Formula & Space group & System & Theory & Remark & Result & expt. \\
\hline
ordered Sc$_2$Se$_{1.5}$Te$_{1.5}$ & P2/m & - & PBE+D3(BJ) & - & avg. interlayer spacing 9.609 Å & - \\
CuAu-type PtNi & - & (110) facet, 9.5 Å slab & vdW-DF-cx & - & work function 5.14 eV & - \\
rock-salt indium monoselenide & Fm$\bar{3}$m & - & LDA & - & cell volume per atom 23.8 Å³ per atom & - \\
NiCoMn$_2$ & P4/mmm & (110) facet, 8.1 Å slab & PBEsol & - & work function 4.77 eV & - \\
ordered GaP$_{0.5}$As$_{0.25}$Sb$_{0.25}$ & R3m & (11$\bar{2}$0) facet, 10.2 Å slab & PBE & - & calculated band gap 0.70 eV & - \\
In$_3$P$_2$As & I$\bar{4}$m2 & - & PBEsol & doubtful: the gap is so narrow that the bands may be inverted & hole effective mass (harmonic mean over directions) 0.057 m0 & - \\
rhombohedral boron nitride & - & isolated sheet, layer count 2 & HSE06@PBE & doubtful & conduction band minimum below the vacuum level 0.83 eV & BN (cubic, F-43m): electron affinity = -0.3 eV \\
NaCl & - & (110) film, about 8 Å thick, with Ag for the outermost Na & HSE06@PBE & - & valence band maximum below the vacuum level 7.76 eV & - \\
ordered HfGe$_{1.5}$Si$_{0.5}$N$_4$ & R$\bar{3}$m & - & PBEsol & - & ρ 7.887 g/cm3; mean nearest-neighbor separation 1.975 Å; a 5.996 Å; unit-cell parameter c 14.50 Å; average distance d$_{avg}$ from Ge to the 4 nearest atoms 2.018 Å; average distance d$_{avg}$ from Hf to the 4 nearest atoms 2.029 Å & - \\
NbTiCaBaO$_6$ & Pmmm & - & PBEsol & - & ΔE$_f$ -3.07 eV/atom & - \\
MoW$_2$S$_6$ & Cm & isolated sheet, layer count 3 & WC & - & calculated band gap 1.04 eV & - \\
rock-salt SnSe & Fm-3m & (110) surface, 18.9 Å film & HSE03 & doubtful: the step to a band edge, which was taken from another method's bands, may not hold here & work function 4.29 eV & SnSe (Pnma): work function = 3.9 eV \\
CoNiSi4 & P4/nmm & (100) surface, 3.8 Å film & LDA & - & mean density of states in a window of roughly ±0.2 eV centred on E$_F$ 0.506 states/eV per atom & - \\
MoTaS$_3$Se & P3m1 & phosphorus on the sulfur site (site 1 of 3), 1 of 12 replaced & rev-vdW-DF2 & - & energy of substitution 2.15 eV & - \\
manganese arsenide & Pnma & (001) facet, 11.9 Å slab & AM05 & doubtful: it includes the strain energy of another functional's geometry & surface energy per unit area 1.63 J/m^2 & - \\
AlNa$_3$GeSe & Cc & neutral selenium self-interstitial, supercell of 24 atoms & PBEsol & - & displacement d$_{max}$ of the most displaced host atom 2.871 Å & - \\